compound; space group; case; method; remark; result; observed
HfSiTe4; Cmc21; (1 1 0) surface plane, 11.4-Å-thick slab; hybrid DFT (HSE06); -; electron affinity 4.15 eV; -
Fe2SSe; P4mm; 2D sheet, 3 monolayers; rev-vdW-DF2; doubtful; "mean distance to the nearest neighbour 2.193 Å; height between the outermost atoms 13.07 Å; mean spacing of the layers 5.228 Å"; -
SnC3Si20; P3m1; -; MACE-MPA-0 (machine-learned potential); -; energy of formation 0.22 eV/atom; -
GeSi3; C2/m; -; GFN1-xTB (tight binding); -; "shear modulus (Hill average) 43.50 GPa; Young's modulus (Hill average) 110.7 GPa; Poisson's ratio (Hill average) 0.273; Vickers hardness (empirical estimate) 6.568 GPa; longitudinal speed of sound in a polycrystal 6.943 km/s; transverse speed of sound in a polycrystal 3.881 km/s"; -
4H-Cu; P63/mmc; (0001) surface plane, 18.7-Å-thick slab; EAM (force field); -; surface energy 1.22 J/m2; Cu (Fm-3m): mean surface energy = 1.72 J/m² (polycrystal)
CdSnS2; R3m; 2D sheet, 3 monolayers; PBE0@PBE; doubtful; electron affinity 5.18 eV; -
LaVGe3; P63/mmc; potassium-for-lanthanum substitution (K_La), 1-in-6 replacement; LAK; -; density of states within about 0.4 eV of the Fermi level 0.403 states/eV per atom; -
HfSnSe2Te2; Pm; 2D sheet, 2 monolayers; PBE+D3(BJ); -; "mean distance to the nearest neighbour 2.745 Å; height between the outermost atoms 9.950 Å; mean spacing of the layers 6.524 Å"; -
ScN; -; (001)-oriented film, thickness ≈ 11 Å; hybrid DFT (HSE06); -; electron affinity 3.03 eV; -
PbFCl; Pmmn; neutral chlorine vacancy (V_Cl), (100) biaxial strain ε = -2%, 24-atom cell, relative to the pure elements; DFT-LDA; doubtful: it includes the strain energy of another functional's geometry; defect formation energy 3.92 eV; -
spinel ZnIn2O4; -; neutral zinc antisite on the indium site (Zn_In), pure-element reservoirs, 28-atom supercell; PET-OMat-S (machine-learned potential); -; defect formation energy 1.89 eV; -
BaSiN2; P21/c; carbon-for-nitrogen substitution (C_N) (4-fold site), 1-in-16 replacement; MACE-MPA-0 (machine-learned potential); -; substitution energy 2.83 eV; -
SrCdF4; R-3m; (11-20) surface, 5.9 Å film; DFT (PBEsol); -; electron affinity 2.65 eV; -
GaAlAs2; P3m1; (11-20) surface plane, 8.0-Å-thick slab; DFT (PBEsol); -; electron affinity 3.98 eV; -
Cd2HgZn2Te5; Cm; -; DFT (r2SCAN); -; mean electron mass 0.08 m_e; -
GaAl; C2/m; (1 0 0) surface plane, 9.5-Å-thick slab; DFT-LDA; doubtful: it includes the strain energy of another functional's geometry; surface energy 0.79 J/m2; -